Calculated properties

Crystal; Space group; Case; Theory; Remark; Result
OH-terminated α-quartz SiO2(0001) (geminal silanols, 9.7 OH/nm²); -; "etch step (*O)SiCl3 + HCl(g) + H2O(g) → *OH + H2O(g) + SiCl4(g) (HCl breaking the last Si-O back bond, with H2O as the proton's relay; once the site has reacted with 1 HCl), A_cell = 1.44 nm²"; r2SCAN+rVV10; a proton is already shared or passed in the adsorbed state; "zero-point energy term ΔZPE in the reaction barrier from the adsorbed state -0.19 eV; E_coads(with ZPE) − E_coads(without ZPE) for both molecules before reaction 0.23 eV"
bare monoclinic HfO2(-111); -; recoil ejection of Hf from the surface, kick 25° from the outward normal at a random open azimuth to the Hf atom, which has 6 Hf-O bonds to the surface and lies 0.91 Å below the highest atom, 1.31 nm² cell at 0 K; RPBE on r2SCAN geometries; not checked against measurements; unrelaxed removal energy of neutral Hf (all atoms fixed) 22.29 eV
cubic boron nitride; -; complex formed by S at the N position and Be at the B position, charge 0, atom: Be with 3 N at 1.61 Å and 1 S at 1.85 Å, part of the defect; HSE06 ΔSCF on r2SCAN geometries; such values missed their lab check, which had only other elements; ΔE_B(Be 1s) relative to Be_B (q = -1) 0.83 eV
β-silicon nitride; -; Pd at the Si position, Q = -1, S = 3/2, point group ~Cs; DD-PBE0 on HSE06 geometries; the ground state is unsure; "spin population summed over all N atoms 1.32 electrons; spin population summed over all Pd atoms 1.55 electrons; spin population summed over all Si atoms 0.13 electrons"
gas-phase adduct of MoOCl4 with CH3CH2OH preceding protonolysis to MoO(CH3CH2O)Cl3 and HCl; -; multiplicity = 1; PBE0-D3(BJ)//ωB97X-D3(BJ); not checked against measurements; relative enthalpy ΔH at 298 K (isolated reactants taken as zero) -63.1 kJ mol⁻¹
Ru; P63/mmc; B-H pair (interstitial B and interstitial H), 96-site supercell, 3.49 Å apart, sharing 1 host neighbour, B beside 6 Ru, H beside 6 Ru; r2SCAN; not checked against measurements; binding energy (positive for attraction) -0.035 eV
reaction Ni(dmap)2* → Ni(CH3N(CH3)CH2C(CH3)O)(dmap)* + H* on Al-terminated NiAl(100); -; dmap: 1-dimethylamino-2-propoxide; harmonic transition-state theory on rev-vdW-DF2; "this method missed its lab check on barriers; the barrier may be too low, as DFT didn't follow the whole path"; log10 of the probability of reaction per surface impingement from the gas at 300 °C 0.0
amorphous oxide of Ga and Zn in the atomic ratio 1:1; -; O atom (neighbours Ga at 1.81 Å (which has 4 O), Zn at 1.90 Å (4 O), Zn at 1.99 Å (4 O)), no defects, quench #6; HSE06 ΔSCF on r2SCAN geometries; "not checked against measurements; a learned potential made the glass"; ΔBE(O 1s) relative to the O mean in the defect-free film -0.14 eV